Calculated properties

Task: estimate the transition-state theory on rev-vdW-DF2//r2SCAN+rVV10 result for the reaction O-H* + O-Pd(acac)* → (O)2Pd* + Hacac (later ligand exchange; following O-H* + Pd(acac)2 → O-Pd(acac)* + Hacac; the grafted Pd is bonded to one O and one OH of the surface) on a-SiO2 at a surface coverage of 4.1 OH/nm² (1.45 nm² supercell) (remark: r2SCAN+rVV10 missed its lab check on barriers; may be largely strain; one patch of a glass that a learned potential made; the products lie above the transition state).
Answer: log₁₀(k/s⁻¹) from the initial state at 100 °C 0.5, log₁₀(k/s⁻¹) from the initial state at 200 °C 3.1, log₁₀(k/s⁻¹) from the initial state at 300 °C 4.8 and log₁₀(k/s⁻¹) from the initial state at 400 °C 6.0

Q: What does transition-state theory on HSE06-D3(BJ)//r2SCAN+rVV10 give for the etch step (*N)2(*NH)Si(NH2) + HF(g) + H2O(g) → (*N)(*NH)SiF(NH2) + *NH + H2O(g) (HF breaking the Si-N back bond (to *N), with H2O as the proton's relay) on β-Si3N4(0001) passivated by 6.0 NH2 and 6.0 NH per nm² (1.50 nm² surface cell) (remark: r2SCAN+rVV10 missed its lab check on barriers)?
A: The log10 of the first-order rate constant in s⁻¹ for reaction of the adsorbed reactant at 25 °C is -28.8, the log10 of the first-order rate constant in s⁻¹ for reaction of the adsorbed reactant at 250 °C is -11.0 and the log10 of the first-order rate constant in s⁻¹ for reaction of the adsorbed reactant at 600 °C is -1.5.

Task: estimate the transition-state theory on ωB97M-V//r2SCAN+rVV10 result for the etch step (*Ge)2(*GeH)Ge(SH) + H2O(g) + H2O(g) → (*Ge)2Ge(OH)(SH) + *GeH2 + H2O(g) (H2O breaking the Ge-Ge dimer bond, with a second H2O as the proton's relay) on Ge(100)-(2×1) bearing one H and one SH per dimer, with the SH groups lined up along one side of the row (at the site Ge, initially S at 2.26 Å and Ge at 2.45, 2.46, 2.50 Å, surface cell of 1.28 nm²) (remark: r2SCAN+rVV10 missed its lab check on barriers).
Answer: log10 of the first-order rate constant in s⁻¹ for reaction of the adsorbed reactant at 25 °C -13.6, log10 of the first-order rate constant in s⁻¹ for reaction of the adsorbed reactant at 250 °C -2.7 and log10 of the first-order rate constant in s⁻¹ for reaction of the adsorbed reactant at 600 °C 3.0